1. NiPtAl2 (P4/mmm): DFT (LDA) (remark: doubtful: the cell and its end members may not have kept one structure) energy of mixing from NiAl and PtAl in the Pm-3m structure 18.42 meV/atom